Simulation summary

parallel bilayer CaBr₂ (CdI₂ prototype) in the eclipsed AA stacking AbC AbC, anion positions in capital letters, lowest atomic plane first by rev-vdW-DF2 (remark: not checked against measurements) -> ω_shear (rigid layers) 14.8 cm-1, rigid-layer compressional mode frequency 28.8 cm-1
bilayer GaSe-type In₂SeTe, AbbA CbbC stacking, top layer flipped relative to the bottom one so that Te faces Te, top layer Te-In-In-Se from the bottom, anion positions in capital letters, lowest atomic plane first by optB86b-vdW (remark: not checked against measurements) -> ω_shear (rigid layers) 12.5 cm-1, rigid-layer compressional mode frequency 20.3 cm-1